Computed values

With optB88-vdW//rev-vdW-DF2, we obtain for the reaction Mo(CH2CHCHCH2)2* + O* → Mo(CH2CHCHCH2)(CH2CHCCH2)* + OH* on Mo(110) (remark: this method puts whole depositions too far uphill) a reaction energy for separately adsorbed reactants and products of 0.84 eV.
With rev-vdW-DF2, we obtain for the reaction cyclo[C(C(C)(CH3))CHCHC(CH2)CHCH]* → cyclo[C(C(C)(CH3))CHCC(CH2)CHCH]* + H* on Ru(0001) (remark: not checked against measurements) a reaction energy for separately adsorbed reactants and products of 0.30 eV.
Calculations on the reaction AlH3(NMe3) → AlH3* + NMe3 (AlH3(NMe3) = trihydrido(trimethylamine)aluminium) on methylated amorphous SiO2 (a model of SiOCH), with 2.8 Si-CH3 and 1.4 OH per nm² (1.45 nm² cell) with optB88-vdW//r2SCAN+rVV10 (remark: not checked against measurements; one patch of a glass that a learned potential made; the slab may have a lower form) yield an adsorbed-product state energy with respect to the isolated reactants of -0.27 eV, an E(separated products) − E(separated reactants) of 0.34 eV and an E_des of the gaseous product of 0.61 eV.